Calculated properties

When ZrHfPbBaO<sub>6</sub> (space group No. 47) (-1.5% (001) biaxial strain) is calculated with DFT-PBEsol, the elastic strain energy is 6.908 meV per atom and the average in-plane normal stress (+ tensile, − compressive) is -5.090 GPa.